compound	space group	theory	V/N [Å³ per atom]
TaIr2	Cmcm	r2SCAN	15.3